Simulation summary

LAK on r²SCAN geometries run on gallium zinc oxide (amorphous, 1 Ga per 2 Zn), O atom (neighbours Zn at 1.93 Å (which has 4 O), Zn at 1.98 Å (4 O), Zn at 2.00 Å (4 O), Zn at 2.02 Å (4 O); 3.18 Å from the defect) at an O vacancy (charge +1; the missing O was bonded to 1 Ga and 2 Zn; nearest metals Ga at 1.6 Å, Zn at 1.9 Å, Zn at 2.1 Å, Ga at 2.9 Å and Zn at 3.4 Å) (remark: a learned potential made the glass; this form is never the stable one in HSE06) finished: s-like net spin within the atom's PAW radius = 0.003 electrons, p-orbital spin population in the atom's PAW sphere = 0.047 electrons
PBEsol on r²SCAN+rVV10 geometries run on a free-standing (100) film of 6 cation layers cut from antipolar orthorhombic (Pbca) ZrO2, indexed on a 10.1 × 5.3 × 5.1 Å cell, with 2 NH3 taken up on each face per 27 Å² cell (remark: not checked against measurements; the bare film is only metastable) finished: average adsorption energy E_ads per NH3 molecule, referenced to the clean slab (negative if favourable) = -1.168 eV
DFT-r2SCAN run on amorphous multicomponent oxide with In, Ga and Zn cations in a mole ratio of 1:4:1, Zn atom (bonded to 4 O; 2.25 Å from the defect) at an O vacancy holding two H (charge 0; as two H on metals; the missing O was bonded to 1 In, 1 Ga and 1 Zn; nearest metals Zn at 2.1 Å, Ga at 2.2 Å, In at 2.6 Å, Ga at 2.8 Å and Zn at 3.1 Å) (remark: such values missed their lab check; a learned potential made the glass) finished: ⁶⁷Zn quadrupolar coupling constant C_Q = 14.0 MHz, EFG asymmetry parameter η = 0.83
r²SCAN molecular dynamics run on HF-modified (0.9 nm⁻²) reconstructed a-Al2O3 surface with OH, recoil ejection of AlF(OH) from the surface, COM kick to AlF(OH) along the outward normal, E_recoil = 16.22 eV, 2 Al-O bonds to slab, group's Al at depth 2.05 Å from topmost atom, A_cell = 1.11 nm², T = 0 K, one run (remark: a learned potential made the glass) finished: atomic-sphere magnetic moment of the AlF(OH) group at t = 68.78 fs = 0.00 Bohr magnetons, atomic-sphere magnetic moment of the AlF(OH) group at t = 85.72 fs = 0.14 Bohr magnetons, atomic-sphere magnetic moment of the AlF(OH) group at t = 103.72 fs = 0.24 Bohr magnetons